DFT (r2SCAN) run on Ge₃Si₂Y₃ (P6̄2m) finished: heat of formation = -0.75 eV atom⁻¹
r²SCAN+rVV10 run on IrLa₂S (R3̄m) finished: heat of formation = -1.55 eV atom⁻¹